r2SCAN+rVV10 run on tetragonal (P42/nmc) Hf0.5Zr0.5O2 with La on 6.25% of the cation sites, Ce on 3.12% of the cation sites and compensating vacancies on 1.56% of the O sites, stress-free, one quasi-random Zr15Hf14La2CeO63 cell finished: density = 8.061 g/cm³, effective polar phonon frequency ω_eff = 212 1/cm
rev-vdW-DF2 run on solid Al(tBu)3, molecular crystal in P21/c with Z = 8 in the primitive cell, ordered approximant of a disordered structure finished: density = 0.983 g/cm³, unit-cell length along the unique axis = 9.981 angstrom
r2SCAN+rVV10 run on dual cation-doped m-Hf0.5Zr0.5O2 (P21/c) with Y on 6.25% and Ti on 3.12% of cation sites and charge-compensating vacancies on 1.56% of O sites, fully relaxed, single Zr15Hf14Y2TiO63 SQS finished: density = 7.584 g/cm³, effective polar phonon frequency ω_eff = 343 1/cm
GGA-PBEsol run on CoSi (P213), randomly placed interstitial N atoms, 3.1 per 100 lattice sites finished: density = 6.71 g/cm³, ΔV/V0 vs. the defect-free crystal with equal site count (uncertainty ≥ 0.5 percentage points) = 3.1 %
r2SCAN+rVV10 run on wurtzite AlN alloyed with Mg and Sn at 8.33% and 8.33% of the cation sites, respectively, fully relaxed, single Al40Mg4Sn4N48 SQS finished: density = 3.692 g/cm³, effective polar-mode frequency perpendicular to the c-axis = 639 1/cm, effective polar phonon frequency along c = 575 1/cm
GGA-PBEsol run on platinum silicide (Pnma, no. 62), randomly placed Pt atoms on Si sites, c = 12.0/100 per lattice site, or 24% relative to Si sites only (remark: the perfect host distorts too; the lattice partly rebuilt itself on relaxing; a cell changed shape, which a film might not allow) finished: density = 14.4 g/cm³, ΔV/V0 vs. the defect-free crystal with equal site count (uncertainty ≥ 0.5 percentage points) = 1.7 %
r2SCAN+rVV10 run on Hf0.5Zr0.5O2 (polar orthorhombic Pca2₁) doped with Y on 6.25% of the cation sublattice and charge-balanced by vacancies on 1.56% of O sites, (111) film, equibiaxial strain -3%, one SQS realization, cell contents Hf15Zr15Y2O63 finished: density = 8.277 g/cm³, effective polar phonon frequency ω_eff = 310 1/cm
GGA-PBEsol run on structurally amorphous Ir65C35, amorphized by a melt-quench cycle (remark: some light atoms bonded to each other; a learned potential made the glass) finished: density = 16.7 g/cm³
r2SCAN+rVV10 run on tetragonal (P42/nmc) HfO2 with Sc on 18.8% of the cation sites and compensating vacancies on 4.69% of the O sites, stress-free, one quasi-random Hf26Sc6O61 cell (remark: the tetragonal cell is distorted, and is tetragonal only on average; nearer to cubic than to tetragonal) finished: density = 9.378 g/cm³, effective polar phonon frequency ω_eff = 285 1/cm
GGA-PBEsol run on Al6Re (Cmcm, no. 63), antisite disorder, long-range order parameter S = 0.75, with 1 fully ordered and 0 fully disordered (remark: the perfect host distorts too) finished: density = 5.12 g/cm³, ΔV/V0 vs. the defect-free crystal with equal site count (uncertainty ≥ 0.5 percentage points) = 0.5 %
r2SCAN+rVV10 run on Ga-doped monoclinic HfO2 (P21/c) with Ga on 18.8% of cation sites and charge-compensating vacancies on 4.69% of O sites, fully relaxed, single Hf26Ga6O61 SQS finished: density = 9.296 g/cm³, effective polar phonon frequency ω_eff = 339 1/cm
GGA-PBEsol run on ditantalum nitride (P-3m1, no. 164), randomly placed Cl atoms on N sites, c = 3.0/100 per lattice site, or 9% relative to N sites only (remark: many defects may have changed form on relaxing) finished: density = 15.5 g/cm³, ΔV/V0 vs. the defect-free crystal with equal site count (uncertainty ≥ 0.5 percentage points) = 2.4 %